Simulation summary

- Sr3Ca3GeO8 (#12), (001) plane strained biaxially by +3%, remaining dimensions unchanged: r2SCAN meta-GGA average nearest-neighbour interatomic distance 2.249 Å, minimum distance from Ca to its nearest neighbors 2.442 Å, longest Ca–neighbour distance in the first coordination sphere 2.538 Å
- NaK2F3 (#139): r2SCAN meta-GGA heat of formation -2.9 eV atom⁻¹
- Hf3ZrCN2 (#107): HSE06 hybrid DFT computed band gap 0.0 eV
- ordered Cd0.25Zn0.75Se0.75Te0.25 (#160): PET-MAD-S 1.6 (machine-learned potential) G_VRH 23.80 GPa, VRH Young's modulus 62.04 GPa, stiffness matrix element C11 88.18 GPa, stiffness matrix element C12 35.29 GPa, stiffness matrix element C13 31.51 GPa, stiffness matrix element C33 101.5 GPa
- LiSr2AsO (#123): SevenNet-l3i5+D3(BJ) (machine-learned potential) G_VRH 33.15 GPa, VRH Young's modulus 81.92 GPa, stiffness matrix element C11 101.6 GPa, stiffness matrix element C12 22.64 GPa, stiffness matrix element C13 31.16 GPa, stiffness matrix element C33 91.31 GPa
- BaMg2Cu (#160), lattice fixed to that of BaMg2Au: DFT (PBEsol) electronic DOS in a window of about ±0.2 eV centered on the Fermi energy 0.669 states/eV per atom, avg. Fermi velocity vF 4.808 10⁵ m/s, Drude plasma energy ħω_p averaged over directions 4.403 eV, ωp (basal plane) 4.961 eV, ħω_p,c 2.991 eV, ρ × λ (directional average) 15.33 10⁻¹⁶ Ω m²
- BaRhCoP2 (I-4m2), on the lattice of BaRhCoAs2: DFT-LDA net magnetic moment μ 0.1 Bohr magnetons per atom
- lead disulfide (PbS2) (#205): PET-OMat-S (machine-learned potential) heat of formation -0.3 eV atom⁻¹
- Ag3Rh (P63/mmc): HSE06 hybrid DFT (remark: doubtful: it includes the strain energy of another functional's geometry) heat of formation 0.2 eV atom⁻¹
- Mg4RhZn (#123): DFT (PBEsol) (remark: without LO-TO splitting) highest Γ-point phonon frequency 336 cm^-1
- LaZnPO (#166): r2SCAN meta-GGA lowest optical-branch frequency at the BZ center (negative for an imaginary mode) 73.20 cm^-1, ⟨ε∞⟩ 7.862, isotropically averaged refractive index n(λ → ∞) 2.804
- KRbPdH2 (#63): DFT (PBEsol) compression modulus 17 GPa